tetragonal Ir₂LaB₂N (space group I4/mmm, tetragonal) was studied in r²SCAN+SOC, where its DOS within ~0.4 eV of EF equals 0.185 states/eV per atom. Within HSE06, a neutral Na vacancy (site 1 of 2) in Na2PbMnBr6 (space group R3) (30-atom cell, from the pure elements) (remark: doubtful: it includes the strain energy of another functional's geometry) is found to have a formation enthalpy of 4.20 eV. The (112̄0) surface of rhombohedral sodium chromium selenide (NaCrSe₂) (space group R3m, rhombohedral) (5.6 Å thick) was studied in HSE03, where its total magnetic moment per atom equals 0.75 μ_B/atom. The (101̄1) surface of rhombohedral titanium selenide (Ti₂Se₃) (space group R3̄c, rhombohedral) (5.2 Å thick) was studied in optPBE-vdW, where its IP equals 5.00 eV. Within PBEsol+DMFT, the (101̄1) surface of rhombohedral Ti₃In₂ intermetallic (space group R3̄m, rhombohedral) (7.8 Å thick) is found to have a computed band gap of 0.00 eV. A neutral Si_Pt center (12-fold site) in hexagonal strontium platinum silicide (SrPt₃Si₂) (space group P6₃/mmc, hexagonal) (36-atom supercell) was studied in HSE06 (remark: doubtful), where its DOS within ~0.4 eV of EF equals 0.314 states/eV per atom. A (110)-cut slab of ScPd intermetallic (thickness ~9 Å, Y replacing the outermost Sc atoms) was studied in LDA, where its vacuum work function equals 2.66 eV. Within r2SCAN, vanadium at the Ti position (next to 6 Al and 8 Ti) in rhombohedral Ti₃Al₂ intermetallic (space group R3̄m, rhombohedral) (substitution level 1/21) (remark: doubtful) is found to have an energy of substitution of 0.34 eV. Within BEEF-vdW, the (110) surface of CuZnBi (space group F-43m) (6.6 Å film) is found to have a DOS within ~0.2 eV of EF of 0.311 states/eV per atom. A neutral V_Nb center (site 5 of 5) in orthorhombic Nb₁₂MoAl₃ intermetallic (space group Pmmm, orthorhombic) (32-atom supercell) was studied in r2SCAN, where its DOS within ~0.4 eV of EF equals 0.923 states/eV per atom. A neutral Pd vacancy (14-fold site) in Sc2Pd3Sn2 (space group R3m) (28-atom cell) was studied in PBEsol, where its DOS within ~0.4 eV of EF equals 0.580 states/eV per atom. Within PBEsol, a Ti_W center in tetragonal tungsten trioxide (space group P4/nmm, tetragonal) (x_Ti = 12.5%) is found to have a computed largest spacing between adjacent energy levels near the Fermi level of 1.001 eV and a computed HOMO-LUMO energy gap ΔEHL of 0.000 eV. Experiment gives undoped WO3 (phase not stated) a band gap of 2.7 eV (indirect, approximate). orthorhombic barium gadolinium gold selenide (BaGdAuSe₃) (space group Cmcm, orthorhombic) was studied in r2SCAN, where its computed largest spacing between adjacent energy levels near the Fermi level equals 1.368 eV and its computed HOMO-LUMO energy gap ΔEHL equals 1.368 eV. The (1 0 0) surface of monoclinic ruthenium silicide (Ru₂Si) (space group C2/m, monoclinic) (19.4 Å thick) was studied in r2SCAN, where its vacuum work function equals 4.08 eV. L12 Ir₃Ti (space group Pm3̄m, cubic) was studied in WC, where its DOS within ~0.4 eV of EF equals 0.703 states/eV per atom. orthorhombic cadmium mercury sulfide (CdHg₂S₃) (space group Cmc2₁, orthorhombic) was studied in LAK, where its mh* (harmonic average over directions) equals 0.236 m_0.